With r2SCAN, we obtain for an O atom (neighbours In at 2.12 Å (which has 6 O), In at 2.15 Å (4 O), In at 2.22 Å (6 O), In at 2.33 Å (5 O); 2.38 Å from the defect) at an O vacancy (charge 0; the missing O was bonded to 4 In; nearest metals In at 1.6 Å, In at 1.9 Å, In at 2.0 Å, In at 2.7 Å and In at 3.6 Å) in amorphous In-Ga-Zn oxide (In:Ga:Zn = 4:1:1) (remark: not checked against measurements; a learned potential made the glass; with the core hole its sign may differ) an O 1s binding energy shift in the initial-state approximation, relative to the O mean in the pristine film of 0.15 eV and a change in the atom's initial-state O 1s binding energy on introducing the defect of 0.43 eV.

Calculations on an O atom (bonded to 3 Ga; 2.74 Å from the defect) at an O vacancy holding one H (charge -1; as H on metal; the missing O was bonded to 3 Ga; nearest metals Ga at 1.6 Å, Ga at 2.1 Å, Ga at 2.9 Å, In at 3.1 Å and In at 3.4 Å) in amorphous InGaO_x (In/Ga = 1/2) with r2SCAN (remark: not checked against measurements; a learned potential made the glass; metals trap two of the electrons, and in HSE06 such forms are almost never as stable as charge +1; includes a lasting rearrangement of the glass; without the cell's charged background, about 0.2 eV higher per unit of positive charge; with the core hole its sign may differ) yield an O 1s binding energy shift in the initial-state approximation, relative to the O mean in the pristine film of 0.43 eV and a change in the atom's initial-state O 1s binding energy on introducing the defect of 0.23 eV.

With r2SCAN, we obtain for an O atom (bonded to 1 Ga and 2 Zn; 3.06 Å from the defect) at interstitial H (charge -1; as H on metal; nearest metals Zn at 1.6 Å, Zn at 1.8 Å, Ga at 2.9 Å, Zn at 3.2 Å and Zn at 3.3 Å) in amorphous GaZnO_x (Ga/Zn = 1/1) (remark: not checked against measurements; a learned potential made the glass; usually not the lowest form at this charge; without the cell's charged background, about 0.2 eV higher per unit of positive charge; with the core hole its sign may differ) an O 1s binding energy shift in the initial-state approximation, relative to the O mean in the pristine film of -0.20 eV and a change in the atom's initial-state O 1s binding energy on introducing the defect of 0.11 eV.

Calculations on an O atom (bonded to 3 Ga; 3.33 Å from the defect) at interstitial H (charge +1; as a hydroxyl; nearest metals Ga at 2.4 Å, Ga at 2.7 Å, Ga at 3.1 Å, Ga at 3.3 Å and Ga at 3.3 Å) in amorphous Ga2O3 with r2SCAN (remark: not checked against measurements; a learned potential made the glass; without the cell's charged background, about 0.2 eV higher per unit of positive charge; with the core hole its sign may differ) yield an O 1s binding energy shift in the initial-state approximation, relative to the O mean in the pristine film of 0.74 eV and a change in the atom's initial-state O 1s binding energy on introducing the defect of 0.27 eV.

With r2SCAN, we obtain for an O atom (neighbours Zn at 2.01 Å (which has 4 O), In at 2.13 Å (5 O), In at 2.16 Å (5 O), In at 2.23 Å (5 O); 2.6 Å from the defect) at an O vacancy holding two H (charge 0; as two H on metals; the missing O was bonded to 3 In and 1 Zn; nearest metals In at 2.0 Å, In at 2.1 Å, Zn at 2.5 Å, In at 2.6 Å and Zn at 3.2 Å) in amorphous In-Ga-Zn oxide (In:Ga:Zn = 2:1:3) (remark: not checked against measurements; a learned potential made the glass; with the core hole its sign may differ) an O 1s binding energy shift in the initial-state approximation, relative to the O mean in the pristine film of 0.35 eV and a change in the atom's initial-state O 1s binding energy on introducing the defect of 0.33 eV.

Calculations on an O atom (bonded to 1 In and 2 Zn; 3.44 Å from the defect) at an O vacancy with one H 3.1 Å away (charge -1; as H on metal; the missing O was bonded to 1 Ga and 2 Zn; the metals nearest to the vacant site are Zn at 1.6 Å, Ga at 1.6 Å, Zn at 2.2 Å, Zn at 2.6 Å and In at 3.3 Å) in non-crystalline In–Ga–Zn oxide with [In]:[Ga]:[Zn] = 2:1:1 with r2SCAN (remark: not checked against measurements; a learned potential made the glass; the structure isn't a minimum in HSE06; it may ionize in a larger cell; metals trap two of the electrons, and in HSE06 such forms are almost never as stable as charge +1; without the cell's charged background, about 0.2 eV higher per unit of positive charge; with the core hole its sign may differ) yield an O 1s binding energy shift in the initial-state approximation, relative to the O mean in the pristine film of -0.61 eV and a change in the atom's initial-state O 1s binding energy on introducing the defect of 0.19 eV.

With r2SCAN, we obtain for an O atom (bonded to 2 Ga and 1 Zn; 2.83 Å from the defect) at an O vacancy holding one H (charge +1; as H on metal; the missing O was bonded to 2 Ga and 1 Zn; nearest metals Ga at 1.6 Å, Zn at 2.4 Å, Ga at 2.4 Å, Ga at 3.1 Å and Ga at 3.1 Å) in amorphous GaZnO_x (Ga/Zn = 2/1) (remark: not checked against measurements; a learned potential made the glass; without the cell's charged background, about 0.2 eV higher per unit of positive charge; with the core hole its sign may differ) an O 1s binding energy shift in the initial-state approximation, relative to the O mean in the pristine film of 0.50 eV and a change in the atom's initial-state O 1s binding energy on introducing the defect of 0.15 eV.

With r2SCAN, we obtain for an O atom (bonded to 2 In and 2 Zn; 3.37 Å from the defect) at an O vacancy holding one H (charge -1; as H on metal; the missing O was bonded to 3 In and 1 Zn; nearest metals In at 1.8 Å, In at 2.2 Å, Zn at 2.2 Å, In at 2.3 Å and Zn at 3.7 Å) in non-crystalline In–Ga–Zn oxide with [In]:[Ga]:[Zn] = 2:1:2 (remark: not checked against measurements; a learned potential made the glass; it may ionize in a larger cell; metals trap two of the electrons, and in HSE06 such forms are almost never as stable as charge +1; without the cell's charged background, about 0.2 eV higher per unit of positive charge; with the core hole its sign may differ) an O 1s binding energy shift in the initial-state approximation, relative to the O mean in the pristine film of 0.01 eV and a change in the atom's initial-state O 1s binding energy on introducing the defect of -0.22 eV.

Calculations on an O atom (bonded to 2 Ga and 2 Zn; 3.57 Å from the defect) at an O vacancy with one H 2.6 Å away (charge -1; as H on metal; the missing O was bonded to 4 Zn; the metals nearest to the vacant site are Zn at 1.5 Å, Zn at 1.6 Å, Zn at 1.8 Å, Zn at 2.1 Å and Zn at 3.5 Å) in amorphous GaZnO_x (Ga/Zn = 1/2) with r2SCAN (remark: not checked against measurements; a learned potential made the glass; metals trap two of the electrons, and in HSE06 such forms are almost never as stable as charge +1; without the cell's charged background, about 0.2 eV higher per unit of positive charge; with the core hole its sign may differ) yield an O 1s binding energy shift in the initial-state approximation, relative to the O mean in the pristine film of 0.06 eV and a change in the atom's initial-state O 1s binding energy on introducing the defect of -0.14 eV.

Calculations on an O atom (bonded to 1 In and 4 Zn; 2.67 Å from the defect) at an O vacancy holding one H (charge +1; as H on metal; the missing O was bonded to 3 Zn; nearest metals Zn at 1.7 Å, Zn at 1.8 Å, Zn at 2.7 Å, Zn at 2.9 Å and Zn at 3.2 Å) in amorphous InZnO_x (In/Zn = 1/2) with r2SCAN (remark: not checked against measurements; a learned potential made the glass; without the cell's charged background, about 0.2 eV higher per unit of positive charge; with the core hole its sign may differ) yield an O 1s binding energy shift in the initial-state approximation, relative to the O mean in the pristine film of 0.10 eV and a change in the atom's initial-state O 1s binding energy on introducing the defect of 0.12 eV.

With r2SCAN, we obtain for an O atom (bonded to 1 In and 2 Ga; 3.04 Å from the defect) at interstitial H (charge -1; as a hydroxyl; nearest metals Ga at 2.4 Å, Ga at 2.7 Å, In at 2.7 Å, Ga at 2.8 Å and In at 3.2 Å) in amorphous InGaO_x (In/Ga = 1/5) (remark: not checked against measurements; a learned potential made the glass; it may ionize in a larger cell; metals trap two of the electrons, and in HSE06 such forms are almost never as stable as charge +1; without the cell's charged background, about 0.2 eV higher per unit of positive charge; with the core hole its sign may differ) an O 1s binding energy shift in the initial-state approximation, relative to the O mean in the pristine film of -0.23 eV and a change in the atom's initial-state O 1s binding energy on introducing the defect of -0.18 eV.

With r2SCAN, we obtain for an O atom (neighbours Zn at 1.89 Å (which has 4 O), Zn at 1.95 Å (5 O), Zn at 2.05 Å (3 O), In at 2.11 Å (4 O); 2.52 Å from the defect) at an O vacancy holding one H (charge +1; as H on metal; the missing O was bonded to 2 In and 2 Zn; nearest metals Zn at 1.9 Å, In at 2.0 Å, Zn at 2.3 Å, In at 2.4 Å and Ga at 3.4 Å) in amorphous phase of InGaZnO4 (3 K/ps quench) (remark: not checked against measurements; a learned potential made the glass; without the cell's charged background, about 0.2 eV higher per unit of positive charge; with the core hole its sign may differ) an O 1s binding energy shift in the initial-state approximation, relative to the O mean in the pristine film of 0.22 eV and a change in the atom's initial-state O 1s binding energy on introducing the defect of 0.55 eV.

Calculations on an O atom (bonded to 1 In, 2 Ga and 1 Zn; 3.66 Å from the defect) at interstitial H (charge -1; as H on metal; nearest metals Zn at 1.8 Å, In at 2.0 Å, Zn at 2.6 Å, Ga at 2.8 Å and Ga at 2.9 Å) in amorphous In-Ga-Zn oxide (In:Ga:Zn = 1:3:2) with r2SCAN (remark: not checked against measurements; a learned potential made the glass; usually not the lowest form at this charge; without the cell's charged background, about 0.2 eV higher per unit of positive charge; with the core hole its sign may differ) yield an O 1s binding energy shift in the initial-state approximation, relative to the O mean in the pristine film of 0.19 eV and a change in the atom's initial-state O 1s binding energy on introducing the defect of -0.10 eV.

Calculations on an O atom (bonded to 2 In and 1 Zn; 3.32 Å from the defect) at interstitial H (charge +1; as a hydroxyl; nearest metals In at 2.6 Å, In at 2.6 Å, In at 2.9 Å, In at 3.4 Å and In at 3.5 Å) in amorphous InZnO_x (In/Zn = 2/1) with r2SCAN (remark: not checked against measurements; a learned potential made the glass; without the cell's charged background, about 0.2 eV higher per unit of positive charge; with the core hole its sign may differ) yield an O 1s binding energy shift in the initial-state approximation, relative to the O mean in the pristine film of -0.46 eV and a change in the atom's initial-state O 1s binding energy on introducing the defect of 0.04 eV.

With r2SCAN, we obtain for an O atom (bonded to 3 Ga and 1 Zn; 3.09 Å from the defect) at an O vacancy holding one H (charge +1; as H on metal; the missing O was bonded to 2 Ga; nearest metals Ga at 1.8 Å, Ga at 2.4 Å, Zn at 2.7 Å, Ga at 2.9 Å and Zn at 3.0 Å) in non-crystalline In–Ga–Zn oxide with [In]:[Ga]:[Zn] = 1:4:1 (remark: not checked against measurements; a learned potential made the glass; without the cell's charged background, about 0.2 eV higher per unit of positive charge; with the core hole its sign may differ) an O 1s binding energy shift in the initial-state approximation, relative to the O mean in the pristine film of 0.43 eV and a change in the atom's initial-state O 1s binding energy on introducing the defect of 0.12 eV.

Calculations on an O atom (bonded to 3 In and 1 Ga; 3.17 Å from the defect) at an O vacancy (charge +2; the missing O was bonded to 3 In; nearest metals In at 2.5 Å, In at 2.6 Å, In at 2.9 Å, Ga at 3.1 Å and In at 3.2 Å) in amorphous InGaO_x (In/Ga = 3/1) with r2SCAN (remark: not checked against measurements; a learned potential made the glass; includes a lasting rearrangement of the glass; without the cell's charged background, about 0.2 eV higher per unit of positive charge; with the core hole its sign may differ) yield an O 1s binding energy shift in the initial-state approximation, relative to the O mean in the pristine film of 0.00 eV and a change in the atom's initial-state O 1s binding energy on introducing the defect of -0.03 eV.

Calculations on an O atom (neighbours Zn at 1.96 Å (which has 4 O), In at 2.03 Å (4 O), In at 2.07 Å (5 O)) in non-crystalline In–Ga–Zn oxide with [In]:[Ga]:[Zn] = 1:1:2 (pristine structure from quench run 8) with r2SCAN (remark: not checked against measurements; a learned potential made the glass) yield an O 1s binding energy shift in the initial-state approximation, relative to the O mean in the pristine film of -0.26 eV.

Calculations on an O atom (bonded to 2 In and 1 Ga; 2.78 Å from the defect) at interstitial H (charge -1; as a hydroxyl; nearest metals Ga at 2.4 Å, In at 2.8 Å, In at 3.0 Å, In at 3.2 Å and Ga at 3.2 Å) in non-crystalline In–Ga–Zn oxide with [In]:[Ga]:[Zn] = 3:2:1 with r2SCAN (remark: not checked against measurements; a learned potential made the glass; it may ionize in a larger cell; metals trap two of the electrons, and in HSE06 such forms are almost never as stable as charge +1; includes a lasting rearrangement of the glass; without the cell's charged background, about 0.2 eV higher per unit of positive charge; with the core hole its sign may differ) yield an O 1s binding energy shift in the initial-state approximation, relative to the O mean in the pristine film of 0.17 eV and a change in the atom's initial-state O 1s binding energy on introducing the defect of 0.16 eV.

With r2SCAN, we obtain for an O atom (bonded to 3 In and 1 Ga; to 3 In without the defect; 2.28 Å from the defect) at interstitial H (charge -1; as a hydroxyl; nearest metals In at 2.5 Å, In at 2.5 Å, In at 2.6 Å, In at 2.8 Å and Ga at 3.0 Å) in amorphous InGaO_x (In/Ga = 1/1) (remark: not checked against measurements; a learned potential made the glass; metals trap two of the electrons, and in HSE06 such forms are almost never as stable as charge +1; includes a lasting rearrangement of the glass; without the cell's charged background, about 0.2 eV higher per unit of positive charge; with the core hole its sign may differ) an O 1s binding energy shift in the initial-state approximation, relative to the O mean in the pristine film of -0.30 eV and a change in the atom's initial-state O 1s binding energy on introducing the defect of -0.10 eV.

Calculations on an O atom (bonded to 2 Ga and 1 Zn; 2.57 Å from the defect) at interstitial H (charge -1; as H on metal; nearest metals Ga at 1.7 Å, Zn at 1.8 Å, Ga at 2.7 Å, Ga at 3.1 Å and In at 3.2 Å) in non-crystalline In–Ga–Zn oxide with [In]:[Ga]:[Zn] = 2:3:1 with r2SCAN (remark: not checked against measurements; a learned potential made the glass; usually not the lowest form at this charge; without the cell's charged background, about 0.2 eV higher per unit of positive charge; with the core hole its sign may differ) yield an O 1s binding energy shift in the initial-state approximation, relative to the O mean in the pristine film of 0.03 eV and a change in the atom's initial-state O 1s binding energy on introducing the defect of -0.15 eV.

With r2SCAN, we obtain for an O atom (bonded to 1 In and 2 Zn; 2.99 Å from the defect) at an O vacancy with one H 3.0 Å away (charge -1; as H on metal; the missing O was bonded to 1 In and 3 Zn; the metals nearest to the vacant site are Zn at 1.4 Å, Zn at 1.5 Å, In at 2.1 Å, Zn at 2.5 Å and Zn at 3.2 Å) in amorphous InZnO_x (In/Zn = 1/3) (remark: not checked against measurements; a learned potential made the glass; it may ionize in a larger cell; metals trap two of the electrons, and in HSE06 such forms are almost never as stable as charge +1; without the cell's charged background, about 0.2 eV higher per unit of positive charge; with the core hole its sign may differ) an O 1s binding energy shift in the initial-state approximation, relative to the O mean in the pristine film of -0.25 eV and a change in the atom's initial-state O 1s binding energy on introducing the defect of -0.01 eV.

With r2SCAN, we obtain for an O atom (bonded to 1 Ga and 3 Zn; 3.68 Å from the defect) at interstitial H (charge +1; as a hydroxyl; nearest metals Ga at 2.3 Å, In at 2.6 Å, Ga at 2.8 Å, Ga at 2.8 Å and Ga at 2.9 Å) in non-crystalline In–Ga–Zn oxide with [In]:[Ga]:[Zn] = 1:2:1 (remark: not checked against measurements; a learned potential made the glass; without the cell's charged background, about 0.2 eV higher per unit of positive charge; with the core hole its sign may differ) an O 1s binding energy shift in the initial-state approximation, relative to the O mean in the pristine film of 0.93 eV and a change in the atom's initial-state O 1s binding energy on introducing the defect of 0.61 eV.

With r2SCAN, we obtain for an O atom (bonded to 3 Ga; 3.50 Å from the defect) at interstitial H (charge -1; as a hydroxyl; nearest metals Ga at 2.4 Å, Ga at 2.5 Å, Ga at 2.9 Å, Ga at 3.0 Å and Ga at 3.2 Å) in amorphous GaZnO_x (Ga/Zn = 5/1) (remark: not checked against measurements; a learned potential made the glass; metals trap two of the electrons; includes a lasting rearrangement of the glass; without the cell's charged background, about 0.2 eV higher per unit of positive charge; with the core hole its sign may differ) an O 1s binding energy shift in the initial-state approximation, relative to the O mean in the pristine film of 0.67 eV and a change in the atom's initial-state O 1s binding energy on introducing the defect of 0.08 eV.

Calculations on an O atom (bonded to 1 In and 3 Zn; 2.72 Å from the defect) at interstitial H (charge -1; as H on metal; nearest metals Zn at 1.6 Å, In at 1.9 Å, Zn at 2.2 Å, Zn at 3.1 Å and In at 3.2 Å) in amorphous In-Zn oxide (In:Zn = 1:5) with r2SCAN (remark: not checked against measurements; a learned potential made the glass; usually not the lowest form at this charge; includes a lasting rearrangement of the glass; without the cell's charged background, about 0.2 eV higher per unit of positive charge; with the core hole its sign may differ) yield an O 1s binding energy shift in the initial-state approximation, relative to the O mean in the pristine film of -0.44 eV and a change in the atom's initial-state O 1s binding energy on introducing the defect of -0.44 eV.